{"formula": "monoclinic HfO2", "case": "Ti-Zr pair (Ti_Hf–Zr_Hf), charge -1, spin 1/2, about C1 symmetry, nucleus: Hf with 7 O at 2.04 to 2.29 Å, 3.22 Å from the atom with the most spin", "xc": "hybrid DFT (HSE06)", "net spin on the atom (in its Voronoi cell) [electrons]": 0.000}
{"formula": "HfSiO4", "sg": "I41/amd", "case": "La on Hf's site next to a vacancy of O, charge -2, spin 1/2, about Cs symmetry, nucleus: La with 7 O at 2.32 to 2.62 Å, part of the defect, 3.41 Å from the atom with the most spin", "xc": "r2SCAN on HSE06 geometries", "net spin on the atom (in its Voronoi cell) [electrons]": 0.177}